When TaRhNiZn (I-4m2) is calculated with r2SCAN-L (remark: doubtful: it includes the strain energy of another functional's geometry), the formation energy per atom is -0.39 eV/atom.

When Sc4RhCu2Ga (R-3m, rhombohedral) is calculated with BLYP (remark: doubtful: it includes the strain energy of another functional's geometry), the formation energy per atom is -0.60 eV/atom.

When PtF3 (P321) is calculated with DFT (r2SCAN) (remark: doubtful: it includes the strain energy of another functional's geometry), the formation energy per atom is -1.22 eV/atom.

We ran r2SCAN+SOC on SrCuGe (P63/mmc, hexagonal) (remark: doubtful: it includes the strain energy of another functional's geometry) and found that its formation energy per atom is -0.47 eV/atom.

We ran PET-OMat-S (machine-learned potential) on a sheet of Sb2CrS6 (C2/m, monoclinic) (1 layer) (remark: doubtful: it includes the strain energy of another functional's geometry) and found that its formation energy per atom is -0.29 eV/atom.

We ran r2SCAN+rVV10 on ZrCo4Ge6 (I-42m, tetragonal) and found that its formation energy per atom is -0.22 eV/atom.

We ran hybrid DFT (HSE06) on Cs2GeCl5I (I4mm, tetragonal) and found that its formation energy per atom is -1.40 eV/atom.

We ran DFT (r2SCAN) on pyrochlore lutetium stannate and found that its formation energy per atom is -2.83 eV/atom.

We ran DFT-PBEsol on thulium(III) hydride (TmH3) (P63/mmc, hexagonal) and found that its formation energy per atom is -0.51 eV/atom.

When Y3RhAg2Ga3 (P-62m, hexagonal) is calculated with MACE-MPA-0 (machine-learned potential), the formation energy per atom is -0.62 eV/atom.

When Cu4Pd2Co8NiPt (I4/mmm, tetragonal) is calculated with MACE-MPA-0 (machine-learned potential), the formation energy per atom is 0.09 eV/atom.

When SrPtAs (P-6m2) is calculated with hybrid DFT (HSE06) (remark: doubtful: it includes the strain energy of another functional's geometry), the formation energy per atom is -1.14 eV/atom.